detailed balance with unit sticking on r²SCAN+rVV10//rev-vdW-DF2 predicts that Al(CH3)ClI* on Al-terminated D0₂₃ (tI16) ZrAl3(110) (remark: the same calculation in rev-vdW-DF2 missed its lab check on binding energies; some starts fell apart, so it may be short-lived) has a common logarithm of the desorption rate coefficient k_des in s⁻¹ at 200 °C of -4.3, a common logarithm of the desorption rate coefficient k_des in s⁻¹ at 300 °C of -0.6 and a common logarithm of the desorption rate coefficient k_des in s⁻¹ at 400 °C of 2.0.
detailed balance with unit sticking on rev-vdW-DF2 predicts that Ru(Me-amd)2(CO)2 adsorbed on Al/Ru-terminated RuAl(110) (Me-amd: N,N'-dimethylacetamidinate) (remark: this method missed its lab check on binding energies; some starts fell apart, so it may be short-lived) has a common logarithm of the desorption rate coefficient k_des in s⁻¹ at 200 °C of -20.0, a common logarithm of the desorption rate coefficient k_des in s⁻¹ at 300 °C of -12.0 and a common logarithm of the desorption rate coefficient k_des in s⁻¹ at 400 °C of -6.5.
detailed balance with unit sticking on rev-vdW-DF2 predicts that CH3CHCH2 on Al-terminated NiAl(100) (remark: this method missed its lab check on binding energies) has a common logarithm of the desorption rate coefficient k_des in s⁻¹ at 200 °C of -0.3, a common logarithm of the desorption rate coefficient k_des in s⁻¹ at 300 °C of 2.8 and a common logarithm of the desorption rate coefficient k_des in s⁻¹ at 400 °C of 4.9.
detailed balance with unit sticking on optB88-vdW//rev-vdW-DF2 gives Al(Me-amd)Cl2 adsorbed on Al-terminated θ-CuAl2(001) (Me-amd: N,N'-dimethylacetamidinate) (remark: the same calculation in rev-vdW-DF2 missed its lab check on binding energies) a common logarithm of the desorption rate coefficient k_des in s⁻¹ at 200 °C of 0.2.
detailed balance with unit sticking on rev-vdW-DF2 gives CH4 adsorbed on Rh(100) (remark: this method missed its lab check on binding energies) a common logarithm of the desorption rate coefficient k_des in s⁻¹ at 200 °C of 11.0, a common logarithm of the desorption rate coefficient k_des in s⁻¹ at 300 °C of 11.2 and a common logarithm of the desorption rate coefficient k_des in s⁻¹ at 400 °C of 11.2.
detailed balance with unit sticking on RPBE//rev-vdW-DF2 predicts that AlH2(hfac) adsorbed on Al/Cu-terminated η2-CuAl(001) (axes b < c < a) (hfac: hexafluoroacetylacetonate) (remark: the same calculation in rev-vdW-DF2 missed its lab check on binding energies) has a common logarithm of the desorption rate coefficient k_des in s⁻¹ at 200 °C of 2.4, a common logarithm of the desorption rate coefficient k_des in s⁻¹ at 300 °C of 5.4 and a common logarithm of the desorption rate coefficient k_des in s⁻¹ at 400 °C of 7.4.
detailed balance with unit sticking on optB88-vdW//rev-vdW-DF2 gives [AlF(CH3CH(CH2)CH3)2] adsorbed on Ni2Al3(10-11) terminated by a layer of Al atoms (remark: the same calculation in rev-vdW-DF2 missed its lab check on binding energies) a common logarithm of the desorption rate coefficient k_des in s⁻¹ at 200 °C of -5.7, a common logarithm of the desorption rate coefficient k_des in s⁻¹ at 300 °C of -1.4 and a common logarithm of the desorption rate coefficient k_des in s⁻¹ at 400 °C of 1.5.
detailed balance with unit sticking on r²SCAN+rVV10//rev-vdW-DF2 predicts that CH3CH(CH3)NCHCH3 adsorbed on the NiSi (010) facet terminated by nickel and silicon (b axis shortest, c axis longest) (remark: the same calculation in rev-vdW-DF2 missed its lab check on binding energies) has a common logarithm of the desorption rate coefficient k_des in s⁻¹ at 200 °C of -7.6, a common logarithm of the desorption rate coefficient k_des in s⁻¹ at 300 °C of -3.0 and a common logarithm of the desorption rate coefficient k_des in s⁻¹ at 400 °C of 0.3.